Computed values

1. AlPdGd, (10-10) slab, about 12 Å thick, with Y for the outermost Gd: HSE DOS within ~0.2 eV of EF 0.536 states/eV per atom, spin polarization near EF 14.16 %, maximum spin magnetic moment on a single atom 7.138 μB
2. Sn2Mn3 in R-3m: PBEsol+SOC (remark: not the ground state) magnetic moment per atom 0.8 Bohr magnetons per atom